With transition-state theory on optB88-vdW//r²SCAN+rVV10, we obtain for the reaction O-H* + NiCp2 → O-Ni(C5H5)* + CpH (NiCp2 = bis(cyclopentadienyl)nickel) on amorphous SiO2 with 4.1 OH per nm² (1.45 nm² cell, gas at 10 Pa) (remark: r2SCAN+rVV10 missed its lab check on sticking probabilities; its electronic state is in doubt; one patch of a glass that a learned potential made; the adsorbed and transition states count from slightly different forms of the surface; the reference surface relaxed to a lower form; the slab has a lower form) a log10 of net reaction events per site per second at 150 °C, disregarding competing reactions of 0.6, a log10 of net reaction events per site per second at 250 °C, disregarding competing reactions of 0.5, a log10 of net reaction events per site per second at 350 °C, disregarding competing reactions of 0.5 and a log10 of net reaction events per site per second at 450 °C, disregarding competing reactions of 0.4.

Calculations on the reaction Ru(EtCp)* + H2 → RuH(EtCp)* + H* (with that H on an atom that held the fragment) on β-Si3N4(0001) with 6.0 OH and 6.0 NH per nm², carrying the product of O-H* + Ru(EtCp)(NC4H4) → O-Ru(EtCp)* + pyrrole (A = 1.50 nm², P = 10 Pa) with transition-state theory on r²SCAN+rVV10 (remark: not checked against measurements; the product can fall back, so it assumes a further step that takes 1 s; the slab has a lower form) yield a log10 of net reaction events per site per second at 150 °C, disregarding competing reactions of -10.2, a log10 of net reaction events per site per second at 250 °C, disregarding competing reactions of -10.4, a log10 of net reaction events per site per second at 350 °C, disregarding competing reactions of -10.5 and a log10 of net reaction events per site per second at 450 °C, disregarding competing reactions of -10.6.

With transition-state theory on rev-vdW-DF2//r²SCAN+rVV10, we obtain for the reaction HfCp(NMe2)3 → C11H22HfN3* + H* (by C-H scission, on the surface's metal atoms; HfCp(NMe2)3 = (cyclopentadienyl)tris(dimethylamido)hafnium) on W(110) with a (2×1) array of threefold-coordinated O adatoms at a coverage of 0.5 ML (A = 1.13 nm², P = 10 Pa) (remark: this method missed its lab check on sticking probabilities; assumes that the H is carried off; crowded by its periodic images) a log10 of net reaction events per site per second at 150 °C, disregarding competing reactions of -1.5 and a log10 of net reaction events per site per second at 250 °C, disregarding competing reactions of -2.7.

Calculations on the reaction Ru(EtCp)2 → C14H17Ru* + H* (by C-H scission, on the surface's metal atoms; Ru(EtCp)2 = bis(ethylcyclopentadienyl)ruthenium) at a full inhibitor layer of (dimethylamino)dimethyl(octyl)silane (bound by SiMe2(nOct)(NMe2) → SiC12H28N* + ½ H2; 1.1 per nm²) on clean (100) surface of TiN (A = 1.78 nm², P = 10 Pa) with transition-state theory on rev-vdW-DF2//r²SCAN+rVV10 (remark: not checked against measurements; assumes that the H is carried off; its electronic state is in doubt; with estimated vibrations) yield a log10 of net reaction events per site per second at 150 °C, disregarding competing reactions of -15.2, a log10 of net reaction events per site per second at 250 °C, disregarding competing reactions of -12.5 and a log10 of net reaction events per site per second at 350 °C, disregarding competing reactions of -10.6.

With transition-state theory on optB88-vdW//r²SCAN+rVV10, we obtain for the reaction Ru(EtCp)2 → Ru(EtCp)* + EtCp* (Ru(EtCp)2 = bis(ethylcyclopentadienyl)ruthenium) on hydroxylated m-HfO2(-111) (2.3 terminal OH/nm², 2.3 bridging OH/nm²) (A = 1.31 nm², P = 10 Pa) (remark: r2SCAN+rVV10 missed its lab check on sticking probabilities; the product can fall back, so it assumes a further step that takes 1 s; with estimated vibrations) a log10 of net reaction events per site per second at 150 °C, disregarding competing reactions of -21.5, a log10 of net reaction events per site per second at 250 °C, disregarding competing reactions of -20.1, a log10 of net reaction events per site per second at 350 °C, disregarding competing reactions of -19.1 and a log10 of net reaction events per site per second at 450 °C, disregarding competing reactions of -18.4.

With transition-state theory on r²SCAN+rVV10, we obtain for the reaction O-[C3H9Si]* + Hf(NMe2)4 → O-Hf(NMe2)3* + [C3H9Si]NMe2 (Hf(NMe2)4 = tetrakis(dimethylamido)hafnium) at a full inhibitor layer of (dimethylamino)trimethylsilane (bound by SiMe3(NMe2) → SiC3H9* + C2H6N*; 1.1 per nm²) on Ru(0001)-(2×2)-O (0.25 ML, hcp sites) (A = 1.76 nm², P = 10 Pa) (remark: not checked against measurements; a higher saddle may lie on the way; an unconfirmed saddle; the separated products may be too high; with estimated vibrations) a log10 of net reaction events per site per second at 150 °C, disregarding competing reactions of 1.2, a log10 of net reaction events per site per second at 250 °C, disregarding competing reactions of -0.1 and a log10 of net reaction events per site per second at 350 °C, disregarding competing reactions of -0.9.

Calculations on the reaction Ru(tmm)(CO)3 → Ru(tmm)(CO)2* + CO* (Ru(tmm)(CO)3 = tricarbonyl(trimethylenemethane)ruthenium) at a full inhibitor layer of butanethiol (bound by BuSH → C4H9S* + ½ H2; 5.9 per nm²), less one molecule per cell, on bare Cu(100) (1.01 nm² cell, gas at 10 Pa) with transition-state theory on r²SCAN+rVV10 (remark: not checked against measurements; a product has no bond to the surface, and might desorb; the product can fall back, so it assumes a further step that takes 1 s; the reference layer relaxed to a lower form; with estimated vibrations) yield a log10 of net reaction events per site per second at 150 °C, disregarding competing reactions of -29.4, a log10 of net reaction events per site per second at 250 °C, disregarding competing reactions of -26.3 and a log10 of net reaction events per site per second at 350 °C, disregarding competing reactions of -24.1.